Computed values

Task: estimate the PBEsol result for Mn2FePtNi2 in P4mm.
Answer: net magnetic moment 1.9 μB per atom

Task: estimate the LC-ωPBE result for C<sub>8</sub>H<sub>28</sub>F<sub>10</sub>N<sub>4</sub>O<sub>2</sub>Ti<sub>2</sub> in P2<sub>1</sub>/c, monoclinic (remark: not the ground state).
Answer: net magnetic moment 0.0 μB per atom